Task: estimate the LDA result for a neutral Cu antisite on the C site (site 1 of 3) in CuN3C3H4Cl (P-1) (24-atom cell).
Answer: net magnetic moment of the simulation cell (spin only) 1 Bohr magnetons and largest atomic spin magnetic moment 0.371 Bohr magnetons

Task: estimate the r2SCAN+D3(BJ)-ATM result for the (11-20) surface of ScInN2 (P3m1) (8.9 Å film).
Answer: E_vac − E_CBM 3.3 eV

Q: What does SOGGA give for Mo5B2P (I4/mcm)?
A: The density of states N(E) averaged over approximately EF ± 0.4 eV is 0.654 states/eV per atom.

Q: What does r2SCAN+rVV10 give for an atomically thin sheet of MnNb2S6 (C2/m) (1 layer) (remark: not the ground state)?
A: The WF is 5.9 eV.

Task: estimate the HSE06 result for a neutral vacancy on the Pd sublattice in YPd2Zn4 (P42/mnm) (28-atom cell, from the pure elements) (remark: doubtful: it includes the strain energy of another functional's geometry).
Answer: E_form 1.9 eV

Task: estimate the r2SCAN result for a neutral vacancy on the Si sublattice (site 2 of 3) in Ca2Pt3NiSi4 (P-4m2) (30-atom cell).
Answer: density of states N(E) averaged over approximately EF ± 0.4 eV 0.505 states/eV per atom

Task: estimate the mBEEF result for the Ti2HfMoC4 (010) surface (C2/m) (7.7 Å film).
Answer: WF 3.8 eV

Task: estimate the r2SCAN result for the Fe2AlSi (110) surface (P4/mmm) (11.8 Å film).
Answer: average nearest-neighbor distance 2.359 Å, slab thickness d between the centres of the outermost atoms 10.05 Å and closest atom–atom distance 2.274 Å